DFT results

HSE06+D3(BJ) run on NbS2Se6W3 [Imm2], Al substituting for W (next to 6 Se), 1 in 6 finished: density of states within about 0.4 eV of the Fermi level = 0.385 states/eV per atom
BEEF-vdW run on Ag2Al2Ga4Mg3 [P-3m1] finished: density of states within about 0.4 eV of the Fermi level = 0.281 states/eV per atom